DFT results

non-crystalline InGaZnO<sub>4</sub> formed by cooling at 3 kelvin per picosecond, O atom (bonded to 2 Ga and 1 Zn; 3.21 Å from the defect) at an O vacancy holding one H (charge +1; as H on metal; the missing O was bonded to 1 Ga and 2 Zn; nearest metals Ga at 1.5 Å, Zn at 2.0 Å, Zn at 2.6 Å, Ga at 2.9 Å and Ga at 2.9 Å) | r2SCAN (remark: such values missed their lab check; a learned potential made the glass; includes a lasting rearrangement of the glass; the sign means little, as η is near 1) | ¹⁷O NMR quadrupolar coupling parameter C_Q: 4.79 MHz | EFG tensor asymmetry: 0.97